Simulation summary

GeZrSi2O8 (I-4m2); r²SCAN; conduction-band effective mass: 0.42 m₀